formula  space group  case  method  remark  result
FeCo2Pd5 intermetallic  Cmmm, No. 65  -  HSE  -  DOS within ~0.2 eV of EF 0.338 states/eV per atom; near-EF spin polarization -39.14 %; highest spin magnetic moment among all atomic sites 3.507 μB
C4H4N8  P21/c, No. 14  at a pressure of 1 GPa  r²SCAN+D4  doubtful  directionally averaged hole effective mass (harmonic mean) 3.317 mₑ
Zr2FeIn3 intermetallic  P63/mmc, No. 194  -  MACE-MPA-0 (machine-learned potential)  not the ground state  cell volume per atom 20 Å^3/atom
Na4IrS4 (sodium iridium sulfide)  C2/m, No. 12  -  GGA-PBEsol  not the ground state  mass density 3.528 g/cm³; mean nearest-neighbour distance 2.540 angstrom; cell length a 8.804 angstrom; b-axis lattice constant 6.860 angstrom; lattice parameter c 6.464 angstrom; β (conventional cell) 96.08 °